Compound & Space group & System & lab value & Theory & Remark & Electron affinity χ [eV] \\
\hline
In2Al3P5 & C2 & (100) surface, 17.8 Å film & - & PBEsol+D3(BJ) & - & 3.46 \\
ZrSnS4 & C2/m & nanosheet, 1 layer & - & rev-vdW-DF2 & - & 5.48 \\
LiAuH2 & R-3m & (11-20) facet, 7.8 Å film & - & HSE06 & - & 3.43 \\
3R-CuAlO2 & - & (11-20) facet, 7.1 Å film & - & r²SCAN-L & - & 2.88 \\
ReCr2O6 & P42/mnm & (001) facet, 9.0 Å film & - & HISS & - & 3.48 \\
RbBaHgBi & F-43m & (110) facet, 11.9 Å film & - & SCAN & - & 2.01 \\
KGdPdO3 & C2/m & (100) facet, 18.8 Å film & - & HSEsol & - & 1.88 \\
Cr2O3 & Immm & (010) facet, 7.7 Å film & Cr2O3 (R-3c): electron affinity 3.93 eV & HSE06 & not the ground state & 2.93 \\
Rb2Li2PbO4 & C2/m & (010) surface, 3.4 Å film & - & r2SCAN & - & 1.85 \\
BaSr2O3 & Immm & (100) surface, 9.2 Å film & - & HSE06 & - & 1.05 \\
Cs3Cl2Br & P-3m1 & (11-20) surface, 9.9 Å film & - & LAK & - & 1.15 \\
ZnMoO4 & P21/c & (010) facet, 10.2 Å film & - & r²SCAN+SOC & - & 3.76 \\
Pb2SnSTe2 & P3m1 & (11-20) surface, 11.0 Å film & - & MS1 & - & 3.86 \\
ZrTeS4 & - & Se at the S position (next to 2 Te and 1 Zr) in a sheet, 1 in 48 & - & r²SCAN+D3(BJ)-ATM & doubtful: the cells may differ in a second way, such as a distortion that only some of them made, so their differences needn't come from the stated change & 4.75 \\
YScInN3 & Pmmn & (010) facet, 7.1 Å film & - & SCAN+rVV10 & - & 2.40 \\
Sr2NiO3Cl & - & (100) surface slab, about 8 Å thick, with V for the outermost Ni & - & HSE06 & - & 2.93 \\
CdSnHg2Se4 & Pmn21 & (010) surface, 15.0 Å film & - & HSE12s & doubtful: the k-mesh, or the interpolation on it, may be too coarse & 3.43 \\
Ag2ClBr & Fmm2 & (100) facet, 11.2 Å film & - & r2SCAN & - & 4.35 \\
Ag2TlAsS4 & I222 & (100) facet, 10.0 Å film & - & rSCAN & doubtful: the cells may differ in a second way, such as a distortion that only some of them made, so their differences needn't come from the stated change & 4.20 \\
Bi2SSeI2 & Pm & nanosheet, 3 layers & - & LDA & doubtful & 4.82 \\
Pb2HgO2Cl2 & C2/m & nanosheet, 1 layer & - & HSE06 & - & 2.64 \\
Ge2AlTaO6 & - & Bi at the Ge position in a sheet, 1 in 6 & - & HSE12 & doubtful & 2.49 \\
KGaSe2 & C2/c & (001) facet, 10.7 Å film & - & PBEsol & - & 2.92 \\
InGa5Te3Se3 & - & sheet & - & LDA & doubtful & 3.71 \\